Computed values

[PBEsol] LaY4Se5 (R-3m), (11-20) surface, 6.1 Å film: WF = 2.8 eV